First-principles data

- silanol-terminated SiO2(101) in the α-cristobalite structure, αOH = 4.9 OH/nm² (single silanols only), reaction O-SbBr2* + H2O → O-SbBr(OH)* + HBr (co-reactant's ligand exchange; following O-H* + SbBr3 → O-SbBr2* + HBr; the grafted Sb is bonded to one O of the surface), 1.63 nm² supercell: rev-vdW-DF2//r²SCAN+rVV10 (remark: not checked against measurements) E_ads of the unreacted molecule (negative = bound) -0.67 eV, energy of reaction between isolated reactants and isolated products 0.53 eV, reaction energy from separated reactants to adsorbed products, before desorption 0.20 eV, desorption energy of the volatile product 0.34 eV
- bare diamond(100) with symmetric dimers (2×1), etch step XeF2(g) → F (on 1 C) + XeF (on 1 C) (XeF2 breaking its Xe-F bond), cell area 1.01 nm²: r²SCAN+rVV10 (remark: not checked against measurements; r2SCAN+rVV10's magnetism here may be an artefact) adsorption energy ΔE_ads of the unreacted species (more negative = more strongly bound) -0.38 eV, product energy relative to the separated reactants -2.84 eV
- clean monoclinic WO3(001) surface, etch step Cl2(g) → Cl (on 1 O) + Cl (on 1 W) (Cl2 breaking its Cl-Cl bond), 1.08 nm² supercell: r²SCAN+rVV10 (remark: not checked against measurements) adsorption energy E_ads prior to reaction, with negative values for exothermic adsorption -0.52 eV, reaction energy relative to the separated reactants 0.34 eV
- β-Si3N4(0001) (NH2: 6.0 nm⁻², NH: 6.0 nm⁻²), etch step (*N)2(*NH)Si(OCH3) + HCl(g) → (*N)2SiCl(OCH3)···*NH2 (HCl adding across the Si-N back bond (to *NH)), cell area 1.50 nm²: rev-vdW-DF2//r²SCAN+rVV10 (remark: not checked against measurements; a proton is already shared or passed in the adsorbed state) adsorption energy ΔE_ads of the unreacted species (more negative = more strongly bound) -1.01 eV
- θ-TaN(0001)-Ta termination, clean, etch step CHF3(g) → CF (on 3 Ta) + F (on 1 Ta) + F (on 3 Ta) + H (on 1 Ta), where that H hasn't left its own atom, but only leans on the surface (CHF3 breaking its C-F bond), 0.89 nm² supercell: r²SCAN+rVV10 (remark: not checked against measurements; its electronic state is in doubt; the surface is metastable, as it has a lower form) adsorption energy E_ads prior to reaction, with negative values for exothermic adsorption -0.25 eV, reaction energy relative to the separated reactants -5.43 eV
- 2×1-reconstructed Ge(001), otherwise H-terminated, reaction SnH4(g) → SnH3* + H* (dissociative adsorption; SnH3 goes to the Sn atom and H to the Ge atom) at the two atoms of one dimer (bare Ge and bare Sn), 2.56 nm² supercell: RPBE//r²SCAN+rVV10 (remark: not checked against measurements) E_ads of the unreacted molecule (negative = bound) 0.05 eV, E(product, best site found) − E(separated reactants) -1.11 eV
- clean Ge(111)-(2×2) with adatoms, reaction Sb(CH3)3(g) → Sb(CH3)2* + CH3* (dissociative adsorption; Sb(CH3)2 goes to the Ge adatom and CH3 to the Ge rest atom) at an adatom and the nearest rest atom (bare Ge and bare Ge), 1.66 nm² supercell: HSE06-D3(BJ)//r²SCAN+rVV10 (remark: not checked against measurements) E_ads of the unreacted molecule (negative = bound) -1.19 eV, reaction energy from separated reactants to product -1.87 eV
- fluorinated anatase TiO2(101), with 5.2 terminal F and 5.2 bridging F per nm², etch step *TiF + HCl(g) → *TiF-Cl + H (on 1 O), where Cl is shared with Ti (HCl splitting its H-Cl bond), at a site with one Ti that starts bonded to O at 1.86, O at 1.93, O at 1.93, O at 1.96, O at 2.00 and F at 1.98 Å, 1.16 nm² cell: rev-vdW-DF2//r²SCAN+rVV10 (remark: not checked against measurements) adsorption energy ΔE_ads of the unreacted species (more negative = more strongly bound) -0.18 eV, product energy relative to the separated reactants 1.16 eV